Within ωB97X-D3(BJ), the gas-phase protolysis CuCl + CH3CH2OH → Cu(CH3CH2O) + HCl is found to have an internuclear separation of the reacting Cu–Cl bond in the first reactant of 2.08 angstrom, a MBO(Cu–Cl) for the reacting bond in the first reactant of 0.94, a Hirshfeld partial charge on the Cu atom of the first reactant of 0.42 e, a H–O bond length (reacting bond, second reactant) of 0.96 angstrom and a MBO of the reacting H–O bond in reactant 2 of 0.98.